GGA-PBE run on BaHgTe2 in R-3m (remark: without LO-TO splitting) finished: highest zone-center phonon = 104 cm⁻¹